DFT results

Compound & Case & Functional & Remark & Energy of the pre-reaction complex relative to the gas-phase molecule and the bare glass [eV] \\
\hline
amorphous hydrogenated silicon nitride (SiN:H) with 20 atomic percent hydrogen (simulation cell Si44N62H26) & reaction Si-H + HF → Si-F + H2 of one molecule with one Si-H bond, at one 1.48 Å bond picked for a low transition state, with the attacked Si bonded to H at 1.48, N at 1.71, N at 1.76 and N at 1.79 Å, and the leaving H to 1 Si & PBE0-D3(BJ) on r²SCAN+rVV10 geometries & not checked against measurements; the glass is a bond-switching model & -0.85 \\
porous OSG (SiCOH) network of composition Si27C18O45H54 with three Si atoms for every two methyl groups & reaction Si-O + NH3 → Si-NH2 + H-O of one molecule with one Si-O bond, at one 1.62 Å bond picked as typical, with the attacked Si bonded to 3 O and 1 C, and the leaving O to 2 Si at an angle of 141° to the bond & rev-vdW-DF2 on r²SCAN+rVV10 geometries & not checked against measurements; the glass is a bond-switching model & -0.27 \\
BPSG with an atomic ratio B:P:Si = 3:2:14 (modeled as Si28B6P4O75) & reaction B-O + H2 → B-H + H-O of one molecule with one B-O bond, at one 1.37 Å bond picked as typical, with the attacked B bonded to 3 O, and the leaving O to 1 B and 1 Si at an angle of 138° to the bond & r²SCAN+rVV10 & not checked against measurements; the glass is a bond-switching model & -0.11 \\
a-Si2N2O & reaction Si-O + HF → Si-F + H-O of one molecule with one Si-O bond, at one 1.64 Å bond picked as typical, with the attacked Si bonded to 1 O and 3 N, and the leaving O to 2 Si at an angle of 114° to the bond & r²SCAN on r²SCAN+rVV10 geometries & not checked against measurements; a learned potential made the glass & 0.09 \\
phosphosilicate glass with one P to eight Si (modelled as Si32P4O74) & reaction P-O + H2O → P-OH + H-O of one molecule with one P-O bond, at one 1.58 Å bond picked for a low transition state and for a low product, with the attacked P bonded to 4 O, and the leaving O to 1 P and 1 Si at an angle of 147° to the bond & PBE0-D3(BJ) on r²SCAN+rVV10 geometries & not checked against measurements; the glass is a bond-switching model & -0.48 \\
organosilicate glass (SiCOH) with CH3/Si = 1/3 (Si30C10O55H30 model) & reaction Si-CH3 + NH3 → Si-NH2 + CH4 of one molecule with one Si-CH3 bond, at one 1.83 Å bond picked for a low transition state, with the attacked Si bonded to 3 O and 1 C, and the leaving C to 3 H and 1 Si at angles of 110°, 111° and 112° to the bond & r²SCAN+rVV10 & not checked against measurements; the glass is a bond-switching model & 0.06 \\
amorphous silicon oxycarbide with 9% C and no H (modelled as Si42C10O64) & reaction Si-O + H2O → Si-OH + H-O of one molecule with one Si-O bond, at one 1.63 Å bond picked as typical, with the attacked Si bonded to 3 O and 1 C, and the leaving O to 2 Si at an angle of 139° to the bond & PBE0-D3(BJ) on r²SCAN+rVV10 geometries & not checked against measurements; the glass is a bond-switching model; other bonds change too & 0.54 \\
a-AlN & reaction Al-N + H2 → Al-H + H-N of one molecule with one Al-N bond, at one 1.9 Å bond picked as typical, with the attacked Al bonded to 4 N, and the leaving N to 4 Al at angles of 112°, 116° and 121° to the bond & r²SCAN on r²SCAN+rVV10 geometries & not checked against measurements; a learned potential made the glass; the search is unsure in glasses with a metal & 1.28 \\